DFT results

Task: estimate the PBE result for CrFeO3 in R-3 (+2.4% uniaxial strain along [0001]).
Answer: mean ε_trans -0.645 %

Q: What does PBEsol+D3 give for ordered Na0.5Li0.5S in P3m1?
A: The V/N is 18 Å^3/atom.

Q: What does HSE06 give for tetragonal rutile O2Sn?
A: The theoretical E_gap is 2.9 eV.
In the lab, it shows a band gap of 3.6 eV (0 K).

Task: estimate the PBE result for Co3MoNb3Ru5 in Pmm2 (+2% uniaxial strain along [001]).
Answer: DOS within ~0.4 eV of EF 1.077 states/eV per atom, E_strained − E_unstrained 2.948 meV atom⁻¹ and σ_uniaxial (tensile > 0) 3.905 GPa

Task: estimate the PBE result for ordered Ge0.3Si0.7 in Cm.
Answer: me* 0.26 m_e

Q: What does HSE06 give for ordered Hf0.5Zr0.5O2 in P-4m2 (-1.2% biaxial strain in the (001) plane)?
A: The theoretical lowest direct bandgap is 6.070 eV.

Q: What does PBE give for VNbCSi in R3m?
A: The DOS within ~0.2 eV of EF is 0.916 states/eV per atom and the avg. Fermi velocity vF is 3.445 10⁵ m/s.

Task: estimate the PBEsol result for Ni6Pd in Immm (+1.6% biaxial strain in the (010) plane).
Answer: lattice parameter along the a axis 2.568 Å, unit-cell edge length b 3.385 Å, lattice constant c 17.96 Å, density 9.752 g/cm3, avg. NN distance rNN 2.459 Å and shortest Ni–neighbor distance in the first coordination shell 2.440 Å

Q: What does PBE give for Ag2CuSn in I-4m2 (remark: doubtful)?
A: The avg. Fermi velocity vF is 9.201 10⁵ m/s.

Task: estimate the AM05 result for Co3Cu in R-3m.
Answer: net magnetization 1.3 μ_B/atom

Task: estimate the PBEsol result for BiNi2Y5 in I4/mcm (+2.4% biaxial strain in the (001) plane).
Answer: E_strained − E_unstrained 6.506 meV atom⁻¹ and avg. in-plane stress (+ = tension) 1.810 GPa

Task: estimate the PBE result for a sheet of GeSe (-0.8% uniaxial strain in its plane, at right angles to a shortest lattice vector) (remark: doubtful).
Answer: electron affinity 3.8 eV